Simulation summary

[r2SCAN on r2SCAN+rVV10 geometries] bare monoclinic HfO2(-111), surface O atom (bonded to 2 Hf, and to Si of the adsorbate; 0.2 Å above the adsorbate-free surface's top heavy atom) beside the adsorbed product of the step SiCl4 → SiCl3* + Cl*, coverage 0.76 per nm² (remark: the product may have lower forms): Bader charge on O in the ground state = -1.51 e, QTAIM charge of O in the presence of the core hole, including the hole's charge = -0.89 e